Calculated properties

According to DFT-LDA, the (100) surface of Ta4AlSi (space group I422) (12.4 Å film) (remark: doubtful: it includes the strain energy of another functional's geometry) has a surface energy of 3.21 J/m2.